formula	case	functional	remark	E$_{f}$ [reference species: H$_{2}$(g)] [eV]
atomic H adsorbed on Ir(211) precovered with 1.6 (Cp) per nm²	1.82 nm² cell	rev-vdW-DF2	this method missed its lab check on clean surfaces	-0.76